Simulation summary

compound	symmetry	case	functional	remark	formation energy [eV]
La6In2NO	Fm-3m, #225	neutral interstitial C (C_i), 40-site supercell, all Δμ = 0 relative to the elemental phases	rSCAN	doubtful: it includes the strain energy of another functional's geometry	0.87
TaW3N4	Pmm2, #25	neutral N-site vacancy (V_N) (site 3 of 4), 32-site supercell, all Δμ = 0 relative to the elemental phases	PET-OMat-S (machine-learned potential)	-	1.56